Simulation summary

Compound	Space group	Theory	Result
CdCO3	R32	DFT-r2SCAN	calculated bandgap energy 3.31 eV
Li6PdI8	Fm-3m	DFT-r2SCAN	cell volume per atom 28.6 Å³ per atom